DFT results

Compound  Space group  System  Functional  Remark  Result
monoclinic InGaZnO₄  P2/m, monoclinic  complex of Zn on the Ga site and an interstitial H atom (Zn_{Ga}–Hᵢ), Ga and Zn ordered in rows, charge +1, spin 1/2, about C1 symmetry, nucleus: O with 1 Zn at 1.97 Å and 3 In at 2.17 to 2.19 Å, 2.88 Å from the atom with the most spin  r2SCAN on HSE06 geometries  in a test radical the isotropic part was over 25% off the all-electron value  isotropic ¹⁷O hyperfine constant A_iso -10.2 MHz; ¹⁷O anisotropic hfi parameter (A∥ − a)/2 -12.1 MHz
corundum (Al₂O₃)  -  Al self-interstitial (Alᵢ), charge +2, spin 1/2, about C3 symmetry, nucleus: O with 4 Al at 1.77 to 2.11 Å, 1.77 Å from the atom with the most spin, mean of 3 alike  HSE06  this charge is never the stable one  isotropic ¹⁷O hyperfine constant A_iso -16.3 MHz; ¹⁷O anisotropic hfi parameter (A∥ − a)/2 -2.40 MHz; ¹⁷O quadrupole coupling constant 2.81 MHz; electric field gradient asymmetry parameter 0.43; spin density integrated over the atom's Voronoi cell 0.013 electrons; PAW-sphere s spin population of the atom 0.002 electrons
alpha-quartz SiO2  P3221  Al on Si's site, charge 0, spin 1/2, about C1 symmetry, nucleus: O with 1 Si at 1.60 Å and 1 Al at 1.71 Å, 2.67 Å from the atom with the most spin  PBEsol on HSE06 geometries  HSE06, which gave the structure, may spread the hole too far  isotropic ¹⁷O hyperfine constant A_iso -9.32 MHz; ¹⁷O anisotropic hfi parameter (A∥ − a)/2 -26.0 MHz; spin density integrated over the atom's Voronoi cell 0.170 electrons
monoclinic HfO₂  -  Cu-on-Hf substitution (CuHf), charge 0, spin 1/2, about C1 symmetry, nucleus: O with 2 Hf at 2.06 to 2.09 Å and 1 O at 2.35 Å, with the most spin  HSE06  a lower, rearranged state exists  isotropic ¹⁷O hyperfine constant A_iso -45.8 MHz; ¹⁷O anisotropic hfi parameter (A∥ − a)/2 -119 MHz; ¹⁷O quadrupole coupling constant -13.1 MHz; electric field gradient asymmetry parameter 0.27; spin density integrated over the atom's Voronoi cell 0.775 electrons; PAW-sphere s spin population of the atom 0.011 electrons
monoclinic ZrO₂  P2₁/c, monoclinic  Fe-on-Zr substitution (FeZr), charge +2, spin 3, about C1 symmetry, nucleus: O with 1 Fe at 1.94 Å and 3 Zr at 2.26 to 2.73 Å, 1.94 Å from the atom with the most spin  PBEsol on HSE06 geometries  not a gapped ground state in this method  isotropic ¹⁷O hyperfine constant A_iso -4.83 MHz; ¹⁷O anisotropic hfi parameter (A∥ − a)/2 -3.24 MHz; ¹⁷O quadrupole coupling constant -2.48 MHz; spin density integrated over the atom's Voronoi cell 0.212 electrons
beta-Ga2O3  C2/m  Ni on Ga's site, charge -1, spin 1, on the Ga site with 6 O at a mean 2.00 Å, about Cs symmetry, nucleus: O with 3 Ga at 1.84 to 2.03 Å and 1 Ni at 2.13 Å, 2.13 Å from the atom with the most spin, mean of 2 alike  DD-PBE0 on HSE06 geometries  -  isotropic ¹⁷O hyperfine constant A_iso -19.0 MHz; ¹⁷O anisotropic hfi parameter (A∥ − a)/2 -3.89 MHz; ¹⁷O quadrupole coupling constant -3.05 MHz; spin density integrated over the atom's Voronoi cell 0.035 electrons
bixbyite In₂O₃  -  complex of a Ga-on-In substitution and a vacancy on the In sublattice (GaIn–VIn), charge 0, spin 1/2, on the In site with 6 O at a mean 2.19 Å and the In site with 6 O at a mean 2.19 Å, about C1 symmetry, nucleus: O with 1 O at 1.31 Å and 2 In at 2.45 to 2.49 Å, with the most spin  DD-PBE0 on HSE06 geometries  -  isotropic ¹⁷O hyperfine constant A_iso -49.5 MHz; ¹⁷O anisotropic hfi parameter (A∥ − a)/2 -86.6 MHz; spin density integrated over the atom's Voronoi cell 0.495 electrons
rutile TiO₂  -  complex of an Al-on-Ti substitution and a vacancy on the O sublattice (AlTi–VO), charge 0, spin 1/2, about C1 symmetry, nucleus: O with 1 Al at 1.76 Å and 2 Ti at 1.84 to 2.01 Å, 2.01 Å from the atom with the most spin  PBEsol on HSE06 geometries  -  isotropic ¹⁷O hyperfine constant A_iso 2.74 MHz; ¹⁷O anisotropic hfi parameter (A∥ − a)/2 -0.88 MHz; ¹⁷O quadrupole coupling constant 1.15 MHz; spin density integrated over the atom's Voronoi cell 0.007 electrons